DFT results

barium calcium titanium oxide BaCaTi$_{2}$O$_{6}$ in Fm$\bar{3}$m, +1.5% biaxial (111) strain at constant perpendicular cell length / r²SCAN+SOC (remark: doubtful: the result may have an error that comes from the set-up or the analysis) / m$_{e}$*: 0.64 mₑ